DFT results

Crystal & Space group & Case & Functional & Remark & Result \\
\hline
silicon carbodiimide nitride (Si$_{2}$CN$_{4}$) & Aea2, No. 41 & Zr on the C site & r²SCAN & - & Bader charge of the Zr atom (defect charge +2) 2.30 e; Bader charge of the Zr atom (defect charge 0) 2.22 e \\
fluorinated m-ZrO$_{2}$($\bar{1}$11), F areal density 18.0 × 10¹⁴ cm⁻² & - & top Zr atom (originally bonded to 6 F; already out on the surface, 6.4 Å from its lattice site) carrying 1 Cl (the surface has 1 F fewer), rebuilt surface structure, A$_{cell}$ = 1.33 nm² & r2SCAN+rVV10 & the surface has many rebuilt forms, and lower ones may exist; the surface is metastable, as it has a lower form & Bader charge of the Zr atom 2.74 e; outward displacement of the Zr atom 0.00 Å; length of the Zr atom's shortest bond to the surface 2.20 Å; number of the Zr atom's remaining bonds to the surface 3 \\
ordered Mg$_{0.25}$Zn$_{0.75}$Se & P$\bar{4}$3m, No. 215 & Zr on the Mg site, chemically ordered alloy & r²SCAN & - & Bader charge of the Zr atom (defect charge +2) 2.02 e; Bader charge of the Zr atom (defect charge +1) 1.75 e; Bader charge of the Zr atom (defect charge 0) 1.41 e \\